{"formula": "amorphous indium gallium zinc oxide with an atomic ratio of In:Ga:Zn = 2:3:1", "case": "O atom (bonded to 1 In and 2 Ga; to 2 Ga without the defect; 3.19 Å from the defect) at interstitial H (charge +1; as a hydroxyl; nearest metals Ga at 2.5 Å, In at 2.6 Å, Zn at 2.7 Å, In at 2.8 Å and Ga at 2.8 Å)", "xc": "HSE06 on r2SCAN geometries", "remark": "such values missed their lab check; a learned potential made the glass", "¹⁷O quadrupole coupling constant (C_Q) [MHz]": 5.53}
{"formula": "amorphous indium gallium zinc oxide with an atomic ratio of In:Ga:Zn = 5:1:3", "case": "O atom (bonded to 3 In and 1 Zn at 2.04 to 2.50 Å), pristine, quenched model 5", "xc": "r2SCAN", "remark": "such values missed their lab check; a learned potential made the glass", "¹⁷O quadrupole coupling constant (C_Q) [MHz]": 3.67, "electric-field-gradient (EFG) asymmetry η": 0.83}
{"formula": "amorphous In-Zn-O with In:Zn = 2:1", "case": "O atom (bonded to 4 In; 2.97 Å from the defect) at interstitial H (charge -1; as H on metal; nearest metals In at 1.8 Å, In at 1.9 Å, Zn at 2.6 Å, In at 3.2 Å and Zn at 3.5 Å)", "xc": "HSE06 on r2SCAN geometries", "remark": "such values missed their lab check; a learned potential made the glass; usually not the lowest form at this charge", "¹⁷O quadrupole coupling constant (C_Q) [MHz]": 1.38}
{"formula": "amorphous In-Zn-O with In:Zn = 1:2", "case": "O atom (of a hydroxyl; neighbours Zn at 1.99 Å (which has 4 O), Zn at 2.14 Å (5 O), In at 2.39 Å (6 O); H at 0.975 Å; 0.97 Å from the defect) at interstitial H (charge -1; as a hydroxyl; nearest metals Zn at 2.4 Å, In at 2.5 Å, Zn at 2.6 Å, In at 2.7 Å and Zn at 2.7 Å)", "xc": "r2SCAN", "remark": "such values missed their lab check; a learned potential made the glass; it may ionize in a larger cell; metals trap two of the electrons, and in HSE06 such forms are almost never as stable as charge +1", "¹⁷O quadrupole coupling constant (C_Q) [MHz]": -6.35, "electric-field-gradient (EFG) asymmetry η": 0.16}